crystal & symmetry & case & method & remark & result \\
\hline
TaNbCo3Al3 & P4mm & - & PBEsol+DMFT & - & max. long-lived d moment (PM state) 0.350 Bohr magnetons; maximum equal-time d-shell moment 1.743 Bohr magnetons \\
LaPd₄Sn₂ & P4₂/mnm, no. 136 & - & DFT-PBEsol & - & computed band-gap energy 0.00 eV \\
AgCd₂GaS₂Se₂ & Pm, no. 6 & substitutional Al on the Ga site (Al(Ga)), 1 in 4 & r2SCANh & - & computed widest band gap in the vicinity of the Fermi level 0.221 eV; computed energy separation between the highest filled and lowest empty states 0.221 eV \\
Hf₂ZrNi(110) & P4/mmm, no. 123 & 8.9 Å film & DFT-r2SCAN & - & work function 3.77 eV \\
CsTlSe₂ & I4/mcm, no. 140 & - & DFT-r2SCAN & - & m_e* 0.40 mₑ \\
Sc₃In₂AlN₆ & Pmm2, no. 25 & neutral In vacancy defect (Vac(In)) (site 1 of 2), 48-atom cell, from the pure elements & DFT-PBEsol & doubtful & formation enthalpy 4.41 eV \\
V16SiC4 & C2/m & - & DFT-PBEsol & - & electronic density of states near the Fermi level (within about 0.4 eV) 0.793 states/eV per atom \\
ordered Mg₀.₂₅Hg₀.₅Zn₀.₂₅Se & I4̄2m, no. 121 & - & DFT-PBEsol & - & elastic constant C44 24.47 GPa; highest phonon frequency at q = 0 for the cell used in the calculation 273.7 1/cm; enthalpy of mixing ΔH_mix from the I4̄2m end members Hg₃ZnSe₄ and Mg₃ZnSe₄ 6.144 meV/atom; Poisson's ratio (Hill) 0.358; polycrystalline longitudinal elastic wave velocity v_l 3.459 km s⁻¹; transverse acoustic velocity v_T in polycrystalline form 1.627 km s⁻¹ \\
TiNb₂Ga₂ & P4/mbm, no. 127 & - & DFT-PBEsol & - & bulk modulus B_0 165 GPa \\
tin ditelluride & P6₃mc, no. 186 & substitutional Bi on the Sn site (Bi(Sn)), 1 in 8 & rVV10 & - & substitutional energy 0.16 eV \\
ilmenite-type zinc metastannate & R3̄, no. 148 & substitutional Fe on the Sn site (Fe(Sn)), 1 in 8 & mBEEF & doubtful: the run may have ended in a false, metastable or unconverged electronic or spin state & M_tot per cell 2 Bohr magnetons; maximum spin magnetic moment on a single atom 1.779 Bohr magnetons \\
AlInGa6Te4Se4 & P1 & - & MACE-MPA-0+D3(BJ) (machine-learned potential) & - & formation energy from the elements -0.43 eV atom⁻¹ \\